Ba2Au3Si [Pmm2], neutral Ba vacancy (next to 8 Au and 4 Si), 24-atom cell, from the pure elements by DFT-r2SCAN -> formation enthalpy 3.4 eV
vanadium aluminum carbide, (112̄0) slab, thickness t ≈ 7 Å (ordered-cell indices), In substitution at the outermost Al sites by DFT-HSE06 -> workfunction 3.7 eV